Compound & Case & Theory & Remark & Result \\
\hline
amorphous mixed oxide of indium, gallium and zinc in the atomic proportions 2:1:1 & In atom (bonded to 5 O and 1 H; to 6 O without the defect; 2.09 Å from the defect) at interstitial H (charge -1; as H on metal; nearest metals Zn at 1.6 Å, In at 2.1 Å, Ga at 2.7 Å, Zn at 2.8 Å and In at 3.2 Å) & r2SCAN & not checked against measurements; a learned potential made the glass; usually not the lowest form at this charge; without the cell's charged background, about 0.2 eV higher per unit of positive charge; with the core hole its sign may differ & initial-state contribution to the In 1s binding energy shift from the average over In atoms in the defect-free film -0.10 eV; initial-state In 1s core-level binding energy shift relative to the same atom in the defect-free structure 0.12 eV \\
gaseous SO3⁻ & doublet, anion of: sulfur trioxide & ωB97X-D3(BJ) & - & ZPE 0.307 eV \\